Calculated properties

crystal & case & theory & result \\
\hline
the gas-phase ligand exchange Mo(CH2CHCH2)Cp(CO)2 + Zn(C2H5)2 → Mo(C2H5)Cp(CO)2 + Zn(CH2CHCH2)(C2H5) & - & ωB97X-D3(BJ) & transition-state entropy at 298 K and 1 bar (relative to the separated reactants, singlet path, step 2 of 2) -205.2 J/(mol K); zero-point contribution to the transition-state enthalpy (relative to the separated reactants, singlet path, step 2 of 2) 1.4 kJ/mol \\
the gas-phase protolysis NbI5 + N2H4 → Nb(NH2NH)I4 + HI & - & ωB97X-D3(BJ) & transition-state entropy at 298 K and 1 bar (relative to the separated reactants, singlet path, step 1 of 2) -201.5 J/(mol K); zero-point contribution to the transition-state enthalpy (relative to the separated reactants, singlet path, step 1 of 2) 8.3 kJ/mol \\
addition reaction MoO$_{2}$Br$_{2}$ + HCHO → Mo(HCOO)(OH)Br$_{2}$ in the gas phase & - & ωB97X-D3(BJ) & transition-state entropy at 298 K and 1 bar (relative to the separated reactants, singlet path, step 1 of 2) -165.1 J/(mol K); zero-point contribution to the transition-state enthalpy (relative to the separated reactants, singlet path, step 1 of 2) 8.3 kJ/mol \\
the gas-phase silylation Rh(C2H4)2(acac) + SiH4 → Rh(C2H4)2(SiH3) + Hacac & Hacac: acetylacetone (enol), acac: acetylacetonate & ωB97X-D3(BJ) & transition-state entropy at 298 K and 1 bar (relative to the separated reactants, singlet path, step 2 of 2) -113.0 J/(mol K); zero-point contribution to the transition-state enthalpy (relative to the separated reactants, singlet path, step 2 of 2) -5.6 kJ/mol \\